First-principles data

free-standing (001) slab of tetragonal (P42/nmc) ZrO2 with 6 cation layers, indexed on a 3.6 × 3.6 × 5.2 Å cell, with 1 × (O replaced by 2 Cl) on each face per 26 Å² cell by r2SCAN+rVV10 (remark: the same calculation in HSE06 missed its lab check; it may have no barrier to the lower form; only metastable; the k-mesh can miss a band edge) → ionization energy from the bulk VBM averaged over both surfaces 9.43 eV
freestanding (001)-oriented HfO2 thin film 4 cation layers thick, cut from the ferroelectric orthorhombic Pca2_1 phase, polar axis c, 1×2 cell, with 1 × (O²⁻ added on the positive face and O²⁻ taken off on the negative face) per 52 Å² cell, faces named by its polarization as cut by r2SCAN+rVV10 (remark: not checked against measurements; the film left that phase as it relaxed, and what it became depends on the search; the k-mesh can miss a band edge) → IP of the P+ surface 7.41 eV, ionisation energy I of the surface with negative bound charge 7.12 eV, χ (P⁺ surface) 3.68 eV, EA of the negatively polarized surface 3.38 eV, computed E_gap (counting any surface states) 3.7 eV